Computed values

Task: estimate the r2SCAN result for HfSi4Ge5 (I-4m2).
Answer: volume 22.7 Å³ per atom

Q: What does PET-MAD-S 1.6 (machine-learned potential) give for Br6Li3W (Fm-3m, #225)?
A: The volume is 27.7 Å³ per atom.